DFT results

When 3-layer WSe2 with AbA BaB AbA stacking (site order: bottom to top, uppercase = anion) is calculated with rev-vdW-DF2 (remark: not checked against measurements), the perpendicular separation of neighbouring atomic planes across the gap between layers 1 and 2 from the bottom is 3.176 Å and the perpendicular separation of neighbouring atomic planes across the gap between layers 2 and 3 from the bottom is 3.176 Å.
We ran r2SCAN+rVV10 on a stack of MoS2, WS2 and WS2 (bottom to top) in AbA BaB AcA stacking (sites lettered from the bottom, anions in capitals, strained to a common lattice) (remark: not checked against measurements) and found that its perpendicular separation of neighbouring atomic planes across the gap between layers 1 and 2 from the bottom is 3.128 Å and its perpendicular separation of neighbouring atomic planes across the gap between layers 2 and 3 from the bottom is 3.129 Å.
We ran DFT (LDA) on a 4-layer stack of GaS in AbbA BccB CaaC AbbA stacking (sites lettered from the bottom, anions in capitals) (remark: not checked against measurements) and found that its perpendicular separation of neighbouring atomic planes across the gap between layers 1 and 2 from the bottom is 3.017 Å, its perpendicular separation of neighbouring atomic planes across the gap between layers 2 and 3 from the bottom is 3.013 Å and its perpendicular separation of neighbouring atomic planes across the gap between layers 3 and 4 from the bottom is 3.017 Å.
When trilayer MoSe2–WSe2–WSe2 stacked AbA–BaB–AcA from the bottom up (stacking order: bottom → top, anions: uppercase, in-plane lattices: strained to match) is calculated with DFT (LDA) (remark: not checked against measurements), the perpendicular separation of neighbouring atomic planes across the gap between layers 1 and 2 from the bottom is 3.059 Å and the perpendicular separation of neighbouring atomic planes across the gap between layers 2 and 3 from the bottom is 3.088 Å.
When a 6-layer stack of BN in Ab Bc Ca Ab Bc Ca stacking (site order: bottom to top, uppercase = anion) is calculated with DFT (LDA) (remark: not checked against measurements), the perpendicular separation of neighbouring atomic planes across the gap between layers 1 and 2 from the bottom is 3.228 Å, the perpendicular separation of neighbouring atomic planes across the gap between layers 2 and 3 from the bottom is 3.233 Å, the perpendicular separation of neighbouring atomic planes across the gap between layers 3 and 4 from the bottom is 3.233 Å, the perpendicular separation of neighbouring atomic planes across the gap between layers 4 and 5 from the bottom is 3.233 Å and the perpendicular separation of neighbouring atomic planes across the gap between layers 5 and 6 from the bottom is 3.228 Å.
We ran DFT (LDA) on a 5-layer stack of InSe in AbbA CaaC AbbA CaaC AbbA stacking (sites lettered from the bottom, anions in capitals) (remark: not checked against measurements) and found that its perpendicular separation of neighbouring atomic planes across the gap between layers 1 and 2 from the bottom is 2.871 Å, its perpendicular separation of neighbouring atomic planes across the gap between layers 2 and 3 from the bottom is 2.872 Å, its perpendicular separation of neighbouring atomic planes across the gap between layers 3 and 4 from the bottom is 2.872 Å and its perpendicular separation of neighbouring atomic planes across the gap between layers 4 and 5 from the bottom is 2.871 Å.
We ran r2SCAN+rVV10 on multilayer MoSe2 with 4 layers ordered AbA, BcB, AbA, BaB from the bottom up (site order: bottom to top, uppercase = anion) and found that its perpendicular separation of neighbouring atomic planes across the gap between layers 1 and 2 from the bottom is 3.253 Å, its perpendicular separation of neighbouring atomic planes across the gap between layers 2 and 3 from the bottom is 3.246 Å and its perpendicular separation of neighbouring atomic planes across the gap between layers 3 and 4 from the bottom is 3.255 Å.
When 3-layer WS2 with AbA BcB CbC stacking (site order: bottom to top, uppercase = anion) is calculated with rev-vdW-DF2 (remark: not checked against measurements), the perpendicular separation of neighbouring atomic planes across the gap between layers 1 and 2 from the bottom is 3.051 Å and the perpendicular separation of neighbouring atomic planes across the gap between layers 2 and 3 from the bottom is 3.056 Å.
We ran DFT (LDA) on a 6-layer stack of MoS2 in AbA BcB CaC AbA BcB CaC stacking (sites lettered from the bottom, anions in capitals) (remark: not checked against measurements) and found that its perpendicular separation of neighbouring atomic planes across the gap between layers 1 and 2 from the bottom is 2.889 Å, its perpendicular separation of neighbouring atomic planes across the gap between layers 2 and 3 from the bottom is 2.893 Å, its perpendicular separation of neighbouring atomic planes across the gap between layers 3 and 4 from the bottom is 2.894 Å, its perpendicular separation of neighbouring atomic planes across the gap between layers 4 and 5 from the bottom is 2.894 Å and its perpendicular separation of neighbouring atomic planes across the gap between layers 5 and 6 from the bottom is 2.889 Å.
When a 4-layer stack of H-MoTe2 in AbA CaC AcA CaC stacking (site order: bottom to top, uppercase = anion) is calculated with optB86b-vdW (remark: not checked against measurements), the perpendicular separation of neighbouring atomic planes across the gap between layers 1 and 2 from the bottom is 3.452 Å, the perpendicular separation of neighbouring atomic planes across the gap between layers 2 and 3 from the bottom is 3.414 Å and the perpendicular separation of neighbouring atomic planes across the gap between layers 3 and 4 from the bottom is 3.409 Å.
When a 3-layer stack of MoSi2N4 in AbBcBbA BcCaCcB AbBcBbA stacking (site order: bottom to top, uppercase = anion) is calculated with optB86b-vdW (remark: not checked against measurements), the perpendicular separation of neighbouring atomic planes across the gap between layers 1 and 2 from the bottom is 2.986 Å and the perpendicular separation of neighbouring atomic planes across the gap between layers 2 and 3 from the bottom is 2.986 Å.
We ran rev-vdW-DF2 on a 3-layer stack of GaSe in AbbA BccB CbbC stacking (site order: bottom to top, uppercase = anion) (remark: not checked against measurements) and found that its perpendicular separation of neighbouring atomic planes across the gap between layers 1 and 2 from the bottom is 3.210 Å and its perpendicular separation of neighbouring atomic planes across the gap between layers 2 and 3 from the bottom is 3.251 Å.